DFT results

Calculations on Ta4NbC5 (space group I4/mmm) with TPSS yield a DOS near E_F (about ±0.2 eV) of 0.322 states/eV per atom.